First-principles data

| Formula | Case | Method | Remark | Result |
|---|---|---|---|---|
| R3m InGaZnO₄ with 11.1% of the Zn atoms replaced by Sb (1.4×10²¹ cm⁻³) | Ga/Zn layer-ordered crystal, periodic neutral dopants on C_s sites, pristine r2SCAN cell, no SOC | HSE06 on r2SCAN geometries | not checked against measurements | theoretical intrinsic band gap of the host material 2.995 eV |
| B-substituted GaP (F-43m, 3.12% B occupancy on the Ga site, 7.7×10²⁰ cm⁻³) | periodic neutral impurities, r2SCAN lattice of the undoped host, spin-orbit coupling neglected | TASK on r2SCAN geometries | not checked against measurements | theoretical intrinsic band gap of the host material 2.371 eV; theoretical minimum filled-to-empty band gap E_gap of the doped material across the Brillouin-zone sampling points 2.308 eV |
| GaN (P63mc) with Mn on 2.78% of the Ga sites (1.2×10²¹ cm⁻³) | periodic array of neutral dopants, at the undoped r2SCAN lattice, site symmetry 3m, no spin-orbit coupling | HSE06 on r2SCAN geometries | not checked against measurements | theoretical intrinsic band gap of the host material 3.199 eV; theoretical energy gap change due to doping, between the band edges of host character 0.131 eV |
| Se-site-doped 2H-MoSe₂ (P63/mmc) with an atomic ratio I/(Se + I) of 2.08% (6.7×10²⁰ cm⁻³) | bulk layered host at its undoped r2SCAN+rVV10 lattice constants, regularly spaced neutral dopants, without spin-orbit effects | HSE06 on r2SCAN+rVV10 geometries | not checked against measurements | theoretical intrinsic band gap of the host material 1.388 eV |
| Pb-doped 4H-SiC (P6₃mc, 3.0×10²¹ cm⁻³, 6.25% of C sites substituted) | ordered array of neutral impurities on hexagonal (h) sites, 4 nearest-neighbor Si, pure host's r2SCAN lattice, local symmetry 3m, spin-orbit coupling neglected | TASK on r2SCAN geometries | not checked against measurements | theoretical intrinsic band gap of the host material 2.955 eV |
| Y-substituted InP (F-43m, 3.12% Y occupancy on the In site, 6.1×10²⁰ cm⁻³) | neutral dopant repeated periodically, cell clamped at the dopant-free r2SCAN+rVV10 lattice, SO coupling ignored | TASK on r2SCAN geometries | not checked against measurements | theoretical intrinsic band gap of the host material 1.814 eV; theoretical minimum filled-to-empty band gap E_gap of the doped material across the Brillouin-zone sampling points 1.922 eV |
| MgZnO2 (Pmc21) with Hf on 6.25% of the Zn sites (1.3×10²¹ cm⁻³) | ordered alloy, periodic array of neutral dopants, at the undoped r2SCAN lattice, no spin-orbit coupling | DFT (r2SCAN) | not checked against measurements | theoretical intrinsic band gap of the host material 2.658 eV; theoretical minimum filled-to-empty band gap E_gap of the doped material across the Brillouin-zone sampling points 0.828 eV |
| Se-doped Si (Fd-3m, 7.7×10²⁰ cm⁻³, 1.56 at.% substitutional Se) | periodic neutral impurities, r2SCAN lattice of the undoped host, spin-orbit coupling neglected | DFT (r2SCAN) | not checked against measurements | theoretical intrinsic band gap of the host material 0.779 eV |